First-principles data

PET-MAD-S 1.6 (machine-learned potential) run on orthorhombic Cs3 O2 S2 V1 in #44 (remark: without LO-TO splitting) finished: highest zone-center phonon = 885 cm-1
SevenNet-0 (machine-learned potential) run on Mg3SnZn3O7 in R3m (remark: without LO-TO splitting) finished: highest zone-center phonon = 576 cm-1
MACE-MPA-0 (machine-learned potential) run on tetragonal Rh2 V1 in #139 (remark: without LO-TO splitting) finished: highest zone-center phonon = 245 cm-1
SevenNet-0 (machine-learned potential) run on tetragonal Al3 Cu1 Mn2 in #123 (remark: without LO-TO splitting) finished: highest zone-center phonon = 342 cm-1
MACE-MPA-0 (machine-learned potential) run on tetragonal O6 Se1 Y2 in #121 (remark: without LO-TO splitting) finished: highest zone-center phonon = 879 cm-1
PET-MAD-S 1.6 (machine-learned potential) run on monoclinic Al2 As4 Ra2 Sr1 in #12 (remark: without LO-TO splitting) finished: highest zone-center phonon = 351 cm-1
HSE06 run on rhombohedral C1 Ga1 Mo2 in #166 (remark: without LO-TO splitting) finished: highest zone-center phonon = 649 cm-1
SevenNet-l3i5 (machine-learned potential) run on TiTa3Nb2Ru6 in P4mm (remark: without LO-TO splitting) finished: highest zone-center phonon = 201 cm-1
PBEsol run on cubic As1 Ba2 Bi1 O6 in #225 (remark: without LO-TO splitting) finished: highest zone-center phonon = 679 cm-1
PBEsol run on hexagonal lithium zinc arsenide in #186 (remark: without LO-TO splitting) finished: highest zone-center phonon = 311 cm-1
PET-OMat-S (machine-learned potential) run on Fe3MnNi12 in P4/mmm (remark: without LO-TO splitting) finished: highest zone-center phonon = 284 cm-1
PET-OMat-S (machine-learned potential) run on CsTlIn2ICl3 in Pm (remark: doubtful: it relaxed to a cell whose proportions differ from the given one's by over 8%; without LO-TO splitting) finished: highest zone-center phonon = 138 cm-1
PBEsol run on tetragonal C1 Ga2 Y4 in #139 (remark: without LO-TO splitting) finished: highest zone-center phonon = 457 cm-1
AM05 run on tetragonal gold(II) sulfate in #82 (remark: without LO-TO splitting) finished: highest zone-center phonon = 972 cm-1
PET-MAD-S 1.6 (machine-learned potential) run on orthorhombic Al1 B3 N2 P2 in #25 (remark: without LO-TO splitting) finished: highest zone-center phonon = 1301 cm-1
r²SCAN run on hexagonal As2 Fe1 Y6 in #189 (remark: doubtful; without LO-TO splitting) finished: highest zone-center phonon = 206 cm-1